DFT results

| Compound | Symmetry | Theory | Reflectance at 450 nm [%] | Reflectance at 550 nm [%] | Reflectance at 633 nm [%] | Reflectance at 650 nm [%] |
|---|---|---|---|---|---|---|
| CaAgGa4 | No. 63 | DFT (r2SCAN) | 70 | 73 | 72 | 73 |
| Ta4GeC2 | No. 63 | DFT (r2SCAN) | 50 | 55 | 56 | 56 |
| V5GeSi2 | I4/mcm | DFT (r2SCAN) | 49 | 52 | 54 | 54 |
| CuAu6Zn5 | No. 65 | DFT (r2SCAN) | 58 | 62 | 85 | 87 |
| IrPtGa2 | No. 123 | DFT (r2SCAN) | 44 | 51 | 54 | 55 |
| Sc5RhGa4 | No. 123 | DFT (r2SCAN) | 52 | 56 | 58 | 59 |
| MoFe3 | No. 225 | DFT (r2SCAN) | 55 | 57 | 56 | 56 |
| AgGa8Al2 | No. 123 | DFT (r2SCAN) | 90 | 89 | 89 | 89 |
| CaCuZn2 | No. 160 | DFT (r2SCAN) | 63 | 62 | 69 | 72 |
| Zr4NiAu | P4/mcc | DFT (r2SCAN) | 53 | 60 | 64 | 65 |
| Sc6C2PSe3 | C2/m | DFT (r2SCAN) | 35 | 39 | 38 | 38 |
| Zr3NbN4 | No. 166 | DFT (r2SCAN) | 76 | 84 | 91 | 92 |